| Crystal | Space group | Functional | Remark | Formation energy per atom [eV atom⁻¹] | experimental value |
|---|---|---|---|---|---|
| α-GaPO4 | P3121 | DFT (LDA) | doubtful: it includes the strain energy of another functional's geometry | -2.4 | formation enthalpy = -1413 kJ/mol (trigonal) |
| RhCo3 | Cmmm | DFT (PBE) | - | 0.1 | - |
| Hf2SnSiO8 | I-4m2 | DFT (r2SCAN) | doubtful: it includes the strain energy of another functional's geometry | -3.1 | - |
| TiSiO4 | F-43m | AM05 | - | -2.9 | - |